Task: estimate the HSEsol+SOC result for a (11$\bar{2}$0) surface slab of RaO (~12 Å thick, outermost Ra replaced by Ba).
Answer: ionization potential 2.65 eV

Task: estimate the PET-MAD-S 1.6 (machine-learned potential) result for KHBr$_2$ (I4/mcm, no. 140).
Answer: enthalpy of formation -1.24 eV per atom

Q: What does GGA-PBEsol give for neutral cobalt on the tantalum site in CoTa$_2$Ti$_2$ (I4/mmm, no. 139) (25-atom host supercell)?
A: The spin polarization around the Fermi energy is -1.07 % and the largest local spin magnetic moment μ$_{spin}$ is 0.380 μ_B.

Task: estimate the HSE12s result for the AgZr$_2$Hf(1 1 0) surface (P4/mmm, no. 123) (film thickness 8.9 Å) (remark: doubtful: it includes the strain energy of another functional's geometry).
Answer: specific surface energy 1.73 J m⁻²

Q: What does HSE give for a (100) film of V2WSi2 (about 10 Å thick (on the ordered crystal's own axes))?
A: The density of states within about 0.2 eV of the Fermi energy is 0.454 states/eV per atom.

Q: What does r2SCAN+SOC give for Sr2PtSn6 (P-3m1) (remark: doubtful: it includes the strain energy of another functional's geometry)?
A: The enthalpy of formation is -0.50 eV per atom.

Q: What does HSE12s give for O substituting for F (2-fold site) in CaAg5F8 (I-4) (1 in 16)?
A: The density of states within about 0.4 eV of the Fermi energy is 0.220 states/eV per atom.

Q: What does r2SCAN+rVV10 give for the MnSbSe$_2$Br(0 1 0) surface (Pnma, no. 62) (film thickness 7.9 Å) (remark: not the ground state)?
A: The magnetic moment is 1.00 Bohr magnetons per atom.

Task: estimate the MACE-MPA-0 (machine-learned potential) result for InMgSrBa (F$\bar{4}$3m, no. 216) (remark: without LO-TO splitting).
Answer: maximum zone-center phonon frequency (no LO-TO splitting) 143 cm⁻¹

Q: What does DFT-LDA give for a sheet of HfPtS3Se (Pm) (2 layers)?
A: The energy of cleavage is 0.29 J m⁻².

Q: What does r²SCAN give for the Sc$_2$S(1 1 0) surface (P4/nmm, no. 129) (film thickness 10.2 Å)?
A: The specific surface energy is 0.90 J m⁻².

Task: estimate the r²SCAN result for manganese on the titanium site (next to 4 Bi and 8 Ti) in BiTi$_7$ (I4/mmm, no. 139) (site fraction 1/28) (remark: doubtful: the cells may be in different spin or electronic states, so their differences needn't come from the stated change).
Answer: substitution energy -0.24 eV

Q: What does r²SCAN give for the Zn$_2$Mg$_2$S$_3$Te(0 1 0) surface (Cm, no. 8) (film thickness 10.0 Å)?
A: The E$_{vac}$ − E$_{CBM}$ is 3.09 eV.

Task: estimate the r²SCAN result for bismuth on the tin site in SnAlCuSe$_4$ (I$\bar{4}$, no. 82) (site fraction 1/5).
Answer: unit-cell parameter a 5.605 Å, lattice constant c 11.32 Å, average distance from the dopant site to its 4 nearest neighbors 2.754 Å and relative change in volume per atom 1.028 %

Q: What does HSE give for Sb substituting for Ge in CdIn2GeAs4 (I-42m) (1 in 4)?
A: The calculated energy gap between occupied and unoccupied states is 0.000 eV.

Q: What does WC give for a (110) surface slab of AuMgSr$_2$ (thickness ≈ 8 Å, indices referred to the ordered cell, Ag substituted for the outermost Au) (remark: doubtful)?
A: The density of states within about 0.2 eV of the Fermi energy is 0.874 states/eV per atom.